DFT results

AlH₃F* dissociation to AlH₃* + F* on the RhAl(110) surface exposing both Al and Rh
functional: rev-vdW-DF2
breaking Al-F bond distance at the TS: 3.12 Å
TS imaginary mode frequency with a frozen slab (absolute value): 3 cm⁻¹
net QTAIM charge on the adsorbate in the transition state: -0.21 e
zero-point energy correction to the forward activation energy: -0.05 eV

an extra F atom in amorphous Ta2N, in one cell, at the highest saddle of the easiest endless path, with nearby atoms Ta 2.08, Ta 2.10, Ta 2.12, N 2.38, Ta 2.54 Å away
functional: r2SCAN meta-GGA
remark: a learned potential made the glass; no mode is imaginary here, as the unstable one also moves the host
vibrational frequency ν_min of F (lowest of 3 modes, fixed host): 85 cm⁻¹
partial-Hessian vibrational frequency (only the F atom displaced, middle of three modes): 475 cm⁻¹
highest of the three normal-mode frequencies of fluorine in a rigid host: 555 cm⁻¹

wurtzite GaN with Dy on 16.7% of the cation sites, stress-free, one quasi-random Ga40Dy8N48 cell, single domain
functional: r2SCAN meta-GGA
remark: the same calculation in r2SCAN+rVV10 missed its lab check
piezoelectric tensor component d33: 6.5 pm/V
piezoelectric tensor component d31: -3.0 pm/V
piezoelectric tensor component d15: -4.0 pm/V
thin-film piezoelectric coefficient d33,f along c, substrate-clamped: 4.16 pm/V

α-cristobalite SiO₂(101) with 4.9 Q³ silanols/nm², Ti atom (in Cl3H2HfO3Ti; bonded to 2 O and 3 Cl) of the adsorbed product of the step Hf-O-H* + TiCl4 → Hf-O-TiCl3* + HCl (earlier: HfCl4 binds at O-H and loses Cl as HCl, then H2O replaces the grafted group's Cl with OH, releasing HCl (three times)), at a coverage of 0.61/nm²
functional: r2SCAN on r2SCAN+rVV10 geometries
remark: the product may have lower forms
ground-state partial charge on Ti from Bader analysis: 2.11 e
atoms-in-molecules (AIM) charge on Ti with the core vacancy present and its charge counted: 1.87 e
adsorbate Bader electron gain in the core-hole state (overstates charge transfer): 0.12

LaRh₃ (space group #166), r2SCAN-relaxed structure
functional: r2SCAN + Boltzmann transport with a constant mean free path
remark: this method missed its lab check; the bands' parts of the mean Hall coefficient nearly cancel, so unequal scattering could change even its sign
apparent Hall density at T = 295 K based on the magnitude of the average RH: 13.9 ×10²² cm⁻³
μH/λ at 295 K (mean free path λ in nm): 0.375 cm2/V·s

the gas-phase dissociation ScH2 → ScH + H
functional: ωB97M-V//ωB97X-D3(BJ)
remark: not checked against measurements; a ground state's spin is unsure; spin-contaminated
bond dissociation energy D_0: 2.74 eV

phosphorus-doped monoclinic HfO₂, S.G. P21/c, cation-site fractions 12.5% P and 3.12% compensating vacancies, no applied stress, one SQS realization with cell contents Hf₂₇P₄O₆₄
functional: r2SCAN meta-GGA
remark: not checked against measurements
mean electronic dielectric constant: 4.23

the gas-phase dissociative electron attachment e⁻ + CHI3 → CI3 + H⁻
functional: B2GP-PLYP-D3(BJ)//ωB97X-D3(BJ)
remark: not checked against measurements
reaction threshold energy from thermochemistry at 0 K: 3.29 eV